formula  system  theory  remark  result
three-step thermal ALD of W on the W(110) surface with sequential WOCl4, NH3 and H2 exposures  doses: 10 Pa for 2 s then 100 Pa for 10 s then 100 Pa for 10 s, with 5 s purges  a mean-field microkinetic model on RPBE//rev-vdW-DF2 (worse than guessing on published processes)  this model missed its lab check; depends on steps whose barriers are unknown; saturation is unsure, as dense layers rebuild the surface; no growth of W; that may be false, as this functional puts deposition too far uphill  net growth per cycle (GPC) of W at 100 °C 0.00 atoms/nm²; net growth per cycle (GPC) of W at 200 °C 0.00 atoms/nm²; net growth per cycle (GPC) of W at 300 °C 0.051 atoms/nm²; net growth per cycle (GPC) of W at 400 °C -0.064 atoms/nm²
thermally activated (plasma-free) ALD of WSi2 on tetragonal WSi2(112) with Si termination, half-cycles in the order W(CO)6, SiH2Cl2  doses: 10 Pa for 2 s then 100 Pa for 10 s, with 5 s purges  a mean-field microkinetic model on optB88-vdW//rev-vdW-DF2 (worse than guessing on published processes)  this model missed its lab check; growth from the precursor alone may be false; the model has no sink for the precursor's carbon, so any that stays limits growth; unlimited, CVD-like growth from an endless supply of gas, off the film's composition; not yet steady  net growth per cycle (GPC) of W at 400 °C 16 atoms/nm²